crystal	case	theory	remark	result
methylated amorphous SiO2 (a model of SiOCH), with 2.8 Si-CH3 and 1.4 OH per nm²	B2H6 adsorbed, 1.45 nm² cell, gas at 10 Pa	transition-state theory on ωB97M-V//r2SCAN+rVV10	not checked against measurements; one patch of a glass that a learned potential made; the slab may have a lower form	log10(θ) at adsorption-desorption equilibrium for the intact molecule, 250 °C, reactions ignored -6.9
amorphous InGaZnO4 (cooled at 270 K/ps)	O atom (bonded to 3 Ga and 1 Zn; to 3 Ga without the defect; 3.06 Å from the defect) at an O vacancy holding two H (charge +2; as one H on metal and a hydroxyl; the missing O was bonded to 3 Zn; nearest metals Zn at 1.8 Å, Zn at 2.2 Å, Zn at 2.5 Å, Zn at 3.2 Å and In at 3.7 Å)	r2SCAN	such values missed their lab check; a learned potential made the glass	C_Q(¹⁷O) 2.93 MHz; EFG asymmetry parameter η 0.66